Formula	System	Theory	Remark	Result
F solute at the (21-31) twin boundary in hexagonal close-packed Ru	1 solute atom per 0.93 nm²	r2SCAN	not checked against measurements; the host has moments that may be an artifact	free-surface segregation energy from a substitutional site in bulk Ru (negative if bound) (solute left where the cleavage finds it) -5.26 eV
Ti at the coincidence-site-lattice interface Ru(0001)/β-Si₃N₄(0001)	1 solute per 1.58 nm², 25:3 surface unit cell match, twist angle 30°, Si₃N₄ strain 2.6% and 2.6%	r2SCAN	not checked against measurements; an idealized interface, with no sites tried inside the Si3N4; the fracture surfaces are metastable; includes a transfer of charge that parted faces wouldn't have	free-surface segregation energy from a substitutional site in bulk Ru (negative if bound) (solute on the Si3N4 fracture surface) -0.23 eV
niobium at the coincidence-lattice interface of ruthenium (0001) with the titanium-terminated (111) face of TiN	1 solute per 1.01 nm², 16:13 surface unit cell match, twist angle 13.9°, TiN strain 0.3% and 0.3%	r2SCAN	not checked against measurements; an idealized interface, with no sites tried inside the TiN; the conductor would break within itself first	free-surface segregation energy from a substitutional site in bulk Ru (negative if bound) (solute on the TiN fracture surface) 1.90 eV